Simulation summary

AuCa3Ge2In3 in P-62m, hexagonal
functional: optB88-vdW
density of states within about 0.2 eV of the Fermi level: 0.213 states/eV per atom

Au8Pd, film, in (110) orientation,, thickness ≈ 12 Å, indexed as {100} in the underlying cubic cell, Li substituted for the outermost Au
functional: HSE
density of states within about 0.2 eV of the Fermi level: 0.245 states/eV per atom

IrOSc3 in R-3c, rhombohedral, (10-10) slab, 7.0 Å thin film
functional: r²SCAN
density of states within about 0.2 eV of the Fermi level: 0.684 states/eV per atom

AlFeHfRh in F-43m, cubic, (110) slab, 8.6 Å thin film
functional: GGA-PBEsol
density of states within about 0.2 eV of the Fermi level: 0.682 states/eV per atom
spin polarisation near the Fermi level: -42.91 %
largest spin moment on one atom: 1.548 μB

AgS6V3 in R-3, rhombohedral, (11-20) slab, 5.5 Å thin film
functional: vdW-DF-cx
remark: doubtful: the cells may differ in a second way, such as a distortion that only some of them made, so their differences needn't come from the stated change
density of states within about 0.2 eV of the Fermi level: 0.494 states/eV per atom

HfSnZr in Pnma, orthorhombic, (100) slab, 11.7 Å thin film
functional: GGA-PBEsol
density of states within about 0.2 eV of the Fermi level: 1.098 states/eV per atom

Pd2CuAl3 in P-3m1, (11-20) surface, 4.3 Å film
functional: r²SCAN
density of states within about 0.2 eV of the Fermi level: 0.323 states/eV per atom

GeTi, film, in (001) orientation,, ~9 Å thick, outermost Ti replaced by Si
functional: WC
density of states within about 0.2 eV of the Fermi level: 0.536 states/eV per atom

Mo4Nb in I4/m, tetragonal
functional: HSE
density of states within about 0.2 eV of the Fermi level: 0.404 states/eV per atom

NOZr4 in I4_1md, tetragonal, (110) slab, 8.0 Å thin film
functional: r²SCAN
density of states within about 0.2 eV of the Fermi level: 1.098 states/eV per atom

Ag3Au2Y3 in P-62m, hexagonal, (10-10) slab, 19.1 Å thin film
functional: TM
density of states within about 0.2 eV of the Fermi level: 0.742 states/eV per atom

CoFeMnNi in I-4m2, tetragonal
functional: GGA-PBEsol
density of states within about 0.2 eV of the Fermi level: 1.153 states/eV per atom
mean Fermi velocity: 2.517 10⁵ m/s
spin polarisation near the Fermi level: 37.18 %
largest spin moment on one atom: 1.912 μB

Pd3V2 in I4/mmm, tetragonal, (110) slab, 5.7 Å thin film
functional: GGA-PBEsol
density of states within about 0.2 eV of the Fermi level: 1.170 states/eV per atom

HfInNiPt, film, in (110) orientation,, ~9 Å thick, outermost In replaced by Sn
functional: GGA-PBEsol
density of states within about 0.2 eV of the Fermi level: 0.666 states/eV per atom

AlIrTaTc in F-43m, cubic, (110) slab, 8.7 Å thin film
functional: r²SCAN
density of states within about 0.2 eV of the Fermi level: 0.509 states/eV per atom

Nb3Au2 in I4/mmm, (110) surface, 7.2 Å film
functional: HISS
density of states within about 0.2 eV of the Fermi level: 0.549 states/eV per atom

Ag3In in Pmmn, orthorhombic, (100) slab, 4.7 Å thin film
functional: r²SCAN
density of states within about 0.2 eV of the Fermi level: 0.425 states/eV per atom

Co3Zn in R-3m, rhombohedral
functional: r²SCAN
density of states within about 0.2 eV of the Fermi level: 0.579 states/eV per atom
mean Fermi velocity: 4.280 10⁵ m/s
spin polarisation near the Fermi level: -52.82 %
largest spin moment on one atom: 1.892 μB

SnTe2 in P-3m1, trigonal, (0001) slab, 22.8 Å thin film
functional: HSE
density of states within about 0.2 eV of the Fermi level: 0.453 states/eV per atom

CoSn4 in P4/nbm, (100) surface, 9.3 Å film
functional: LDA
density of states within about 0.2 eV of the Fermi level: 0.722 states/eV per atom

AuCoSn4 in R-3m, rhombohedral
functional: HSEsol
density of states within about 0.2 eV of the Fermi level: 0.348 states/eV per atom

As2Rb3 in C2/c, monoclinic, (110) slab, 12.6 Å thin film
functional: HSE
density of states within about 0.2 eV of the Fermi level: 0.603 states/eV per atom

AlMgZr, film, in (10-10) orientation,, film thickness ~14 Å, plane indexed on the ordered lattice, Ga replacing the outermost Al atoms
functional: HISS
remark: doubtful: the average over energy may be far from the value at the Fermi level itself, and can even change the other way
density of states within about 0.2 eV of the Fermi level: 0.602 states/eV per atom

LaCoAs2 in P4/nmm, (100) surface, 11.7 Å film
functional: r²SCAN
remark: doubtful: the cells may be in different spin or electronic states, so their differences needn't come from the stated change
density of states within about 0.2 eV of the Fermi level: 0.382 states/eV per atom
spin polarisation near the Fermi level: -16.63 %
largest spin moment on one atom: 1.536 μB